According to scalar-relativistic r²SCAN, the C–La pair (neutral atoms, isolated) (lowest-lying state found, taken as positive with the positive pole at La) has a dipole moment at R = 1 Å of 1.59 D, a dipole moment at R = 1.1 Å of 3.88 D, a dipole moment at R = 1.2 Å of 3.90 D, a dipole moment at R = 1.3 Å of 4.87 D, a dipole moment at R = 1.4 Å of 5.50 D and a dipole moment at R = 1.5 Å of 5.89 D.
At the rev-vdW-DF2 level, gaseous W(C4H7)(C5H5)(CO)2 (C4H7 has SMILES C=C([CH2-])C) (from the crystal with space group P21/c, 4 formula units per primitive cell, hypothetical packing copied from the Cr analogue) shows a total dipole moment of 5.33 D and a mean r(W–C) of 2.263 angstrom.
At the ωB97M-V without VV10//ωB97X-D3(BJ) level, gaseous BClBr (name: bromochloroboron) shows a total dipole moment of 0.33 D.
According to PBE0-D3(BJ), gaseous SCl has a permanent dipole moment of 0.02 D, an E(HOMO) of -7.04 eV, a calculated HOMO–LUMO gap of 2.58 eV, a ZPVE of 3.6 kJ/mol, a standard molar entropy S°_m(298 K) of 236 J/(mol K) and a harmonic vibrational frequency of the most intense IR band of 595 1/cm.
At the scalar-relativistic r²SCAN level, the Li–Ga pair (neutral atoms, isolated) (lowest-lying state found, taken as positive with the positive pole at Ga) shows a dipole moment at R = 0.7 Å of -2.65 D, a dipole moment at R = 0.8 Å of -2.44 D, a dipole moment at R = 0.9 Å of -2.31 D, a dipole moment at R = 1 Å of -2.24 D, a dipole moment at R = 1.1 Å of -2.18 D and a dipole moment at R = 1.2 Å of -2.14 D.
According to scalar-relativistic r²SCAN, the Br–Hf pair (neutral atoms, isolated) (lowest-lying state found, taken as positive with the positive pole at Hf) has a dipole moment at R = 0.35 Å of -0.43 D, a dipole moment at R = 0.4 Å of 1.71 D, a dipole moment at R = 0.45 Å of 3.90 D, a dipole moment at R = 0.5 Å of -1.63 D, a dipole moment at R = 0.6 Å of -1.75 D and a dipole moment at R = 0.7 Å of -2.06 D.
At the scalar-relativistic r²SCAN level, the Sr–Rh pair (neutral atoms, isolated) (lowest-lying state found, taken as positive with the positive pole at Rh) shows a dipole moment at R = 1.3 Å of -4.17 D, a dipole moment at R = 1.4 Å of -4.58 D, a dipole moment at R = 1.5 Å of -4.78 D, a dipole moment at R = 1.6 Å of -4.73 D, a dipole moment at R = 1.8 Å of -4.23 D and a dipole moment at R = 2 Å of -3.77 D.
According to scalar-relativistic r²SCAN, the F–I pair (neutral atoms, isolated) (lowest-lying state found, taken as positive with the positive pole at I) has a dipole moment at R = 0.2 Å of 3.91 D, a dipole moment at R = 0.25 Å of 3.28 D, a dipole moment at R = 0.3 Å of 4.42 D, a dipole moment at R = 0.35 Å of 2.79 D, a dipole moment at R = 0.4 Å of 2.37 D and a dipole moment at R = 0.45 Å of 2.63 D.
According to scalar-relativistic r²SCAN, the Si–As pair (neutral atoms, isolated) (lowest-lying state found, taken as positive with the positive pole at As) has a dipole moment at R = 1.8 Å of -0.93 D and a dipole moment at R = 2 Å of -1.04 D.
At the PBE0-D3(BJ) level, gaseous BH3(OH2) shows a permanent dipole moment of 4.38 D, an E(HOMO) of -8.16 eV, a calculated HOMO–LUMO gap of 7.14 eV, a ZPVE of 146.0 kJ/mol, a standard molar entropy S°_m(298 K) of 254 J/(mol K) and a harmonic vibrational frequency of the most intense IR band of 2544 1/cm.
According to scalar-relativistic r²SCAN, an isolated pair of neutral Pd and In atoms (lowest electronic state found, positive if the In end is positive) has a dipole moment at R = 0.8 Å of 0.93 D, a dipole moment at R = 0.9 Å of -0.70 D, a dipole moment at R = 1 Å of -0.91 D, a dipole moment at R = 1.1 Å of -0.33 D, a dipole moment at R = 1.2 Å of -0.51 D and a dipole moment at R = 1.3 Å of -0.21 D.
According to scalar-relativistic r²SCAN, the Be–Sn pair (neutral atoms, isolated) (lowest-lying state found, taken as positive with the positive pole at Sn) has a dipole moment at R = 0.9 Å of 0.51 D, a dipole moment at R = 1 Å of 0.64 D, a dipole moment at R = 1.1 Å of 0.65 D, a dipole moment at R = 1.2 Å of 0.53 D, a dipole moment at R = 1.3 Å of 0.26 D and a dipole moment at R = 1.4 Å of -0.07 D.
According to PBE0-D3(BJ), gaseous SnMe3(OPh) has a permanent dipole moment of 3.17 D, an E(HOMO) of -5.96 eV, a calculated HOMO–LUMO gap of 5.43 eV, a ZPVE of 531.3 kJ/mol, a standard molar entropy S°_m(298 K) of 516 J/(mol K) and a harmonic vibrational frequency of the most intense IR band of 782 1/cm.
According to PBE0-D3(BJ), gaseous TeMe(vinyl) has a permanent dipole moment of 0.97 D, an E(HOMO) of -5.76 eV, a calculated HOMO–LUMO gap of 5.10 eV, a ZPVE of 206.5 kJ/mol, a standard molar entropy S°_m(298 K) of 332 J/(mol K) and a harmonic vibrational frequency of the most intense IR band of 1649 1/cm.
At the PBE0-D3(BJ) level, gaseous WF5(NiPr2) shows a permanent dipole moment of 6.11 D, an E(HOMO) of -8.03 eV, a calculated HOMO–LUMO gap of 4.45 eV, a ZPVE of 546.5 kJ/mol, a standard molar entropy S°_m(298 K) of 541 J/(mol K) and a harmonic vibrational frequency of the most intense IR band of 674 1/cm.
According to PBE0-D3(BJ), gaseous Mo(O)HBr2 has a permanent dipole moment of 0.61 D, an E(HOMO) of -7.30 eV, a calculated HOMO–LUMO gap of 3.73 eV, a ZPVE of 31.0 kJ/mol, a standard molar entropy S°_m(298 K) of 363 J/(mol K) and a harmonic vibrational frequency of the most intense IR band of 1084 1/cm.